First-principles data

One impact of a neutral 50 eV Ar atom on amorphous SiO2 with 1.4 free OH per nm² (incident at 75° from the normal, on a line that passes 1.57 Å from O 0.6 Å below the top and 1.87 Å from O 0.4 Å below the top, slab at 0 K) was studied in r2SCAN molecular dynamics (remark: one trajectory, not a mean; a learned potential made the glass), where its highest recoil energy among the slab's hydrogen atoms equals 0.63 eV.